crystal & system & theory & result \\
\hline
CH2C(CH2)N adsorbed on Ni/Si-terminated NiSi(111) precovered with 2.6 Ni per nm² & 1.16 nm² cell & rev-vdW-DF2 & nearest surface Ni distance from adsorbate C 2.07 Å; nearest surface Si distance from adsorbate C 1.97 Å; nearest surface Si distance from adsorbate N 1.80 Å; longest intra-adsorbate C-H bond length 1.10 Å; d_max(C-C) within the adsorbate 1.50 Å; C–N bond length in the adsorbate 1.42 Å \\
CH3 adsorbed on Ni-precovered (15.6 nm⁻²) Si-terminated NiSi2(111) & periodic surface cell of 1.15 square nanometres & rev-vdW-DF2 & nearest surface Ni distance from adsorbate C 1.95 Å; C–H bond length in the adsorbate 1.10 Å \\
CO on an otherwise clean Ni(100) surface & intact molecule, surface coverage 1.04 nm^-2 & vdW-DF2 & minimum C-Ni distance between adsorbate C and surface Ni 2.12 Å \\